Calculated properties

At the BEEF-vdW level, SnCdAg [I4mm] shows a DOS within ~0.2 eV of EF of 0.393 states/eV per atom. According to DFT (r2SCAN), B27 hafnium monoboride has a DOS within ~0.2 eV of EF of 0.385 states/eV per atom, a modulus of rigidity (Hill average) of 177.1 GPa, an isotropic Young's modulus in the Voigt–Reuss–Hill (VRH) scheme of 413.6 GPa, an isotropic Poisson ratio (VRH) of 0.168, a speed of sound (longitudinal, polycrystalline) of 6.027 km s⁻¹ and a speed of sound (shear waves, polycrystal) of 3.808 km s⁻¹. At the r²SCAN+SOC level, SrLaAg2Ge2 [P-3m1] shows a DOS within ~0.2 eV of EF of 0.557 states/eV per atom. At the hybrid DFT (HSE06) level, RuTiSi [P-62m] (same cell size and shape as TiCoSi) shows a DOS within ~0.2 eV of EF of 0.344 states/eV per atom.